{"formula": "SrMg₆Cd₂", "sg": "P4/mmm", "case": "(001) surface plane", "xc": "r2SCAN meta-GGA", "surface energy [J m-2]": 0.8}
{"formula": "PbPo", "sg": "Fm-3m", "case": "(331) surface", "xc": "r2SCAN+rVV10", "surface energy [J m-2]": 0.5}